First-principles data

Mg5Pt6Y [P2/m] by r²SCAN -> interband ε2 at 0.5 eV 70, interband ε2 at 0.75 eV 38, interband ε2 at 1 eV 31, interband ε2 at 1.25 eV 27, interband ε2 at 1.5 eV 26, interband ε2 at 2 eV 18
Cu2NiSn [Pmmn] by r²SCAN -> interband ε2 at 0.5 eV 51, interband ε2 at 0.75 eV 41, interband ε2 at 1 eV 21, interband ε2 at 1.25 eV 14, interband ε2 at 1.5 eV 12, interband ε2 at 2 eV 9.9
InHfS2 [R-3m] by r²SCAN -> interband ε2 at 0.5 eV 20, interband ε2 at 0.75 eV 25, interband ε2 at 1 eV 14, interband ε2 at 1.25 eV 6.9, interband ε2 at 1.5 eV 4.0, interband ε2 at 2 eV 1.9
As2BaIr2 [C2/c] by r²SCAN -> interband ε2 at 3 eV 11, interband ε2 at 5 eV 8.1
CuNiSb2 [P-3m1] by r²SCAN -> interband ε2 at 3 eV 12, interband ε2 at 5 eV 7.8
Cu4LaY3 [P4/mmm] by r²SCAN -> interband ε2 at 3 eV 11, interband ε2 at 5 eV 8.9
Rh2Sb3Sr3 [Cmcm] by r²SCAN+rVV10 -> interband ε2 at 3 eV 7.4, interband ε2 at 5 eV 6.4
AlNi8P2 [Immm] by r²SCAN -> interband ε2 at 0.5 eV 59, interband ε2 at 0.75 eV 64, interband ε2 at 1 eV 45, interband ε2 at 1.25 eV 39, interband ε2 at 1.5 eV 30, interband ε2 at 2 eV 17